Task: estimate the r2SCAN result for MgAu10 (C2/m).
Answer: mean Bader charge on magnesium atoms 1.66 e and mean Bader charge on gold atoms -0.17 e

Q: What does r2SCAN+U+rVV10 give for FeUI6 (C2/m)?
A: The mean Bader charge on iron atoms is 1.03 e, the mean Bader charge on uranium atoms is 1.95 e and the mean Bader charge on iodine atoms is -0.50 e.